First-principles data

HSE06 (relaxed in HSE06) run on O2 as a molecular interstitial in an amorphous InGaZnO4 model obtained by cooling at 3 K ps⁻¹ (remark: a learned potential made the glass; not checked against measurements; it may sooner change its charge at most sites; a lower hop is often missed; one hop doesn't show how mobile it is; the sites that gave a value needn't be typical) finished: σ(min. single-hop Ea) over void-adjacent sites (O2 migration, q = 0) = 0.79 eV